First-principles data

Ge2STe [Cm], (010) surface, 8.1 Å film by WC => ionization potential 4.89 eV